Task: estimate the r2SCAN meta-GGA result for V_O near the a-La2O3/a-SiO2 interface (4.9 Å into the amorphous La2O3 from interface 2, at a site bonded to 4 La) (remark: one site in one model; shallow levels aren't counted; the defect moves or rebonds away from this site; a lower structure may be missing).
Answer: equilibrium charge state for EF = E_VBM of a-La2O3 2 e and stable charge state at the CBM of amorphous La2O3 0.00 e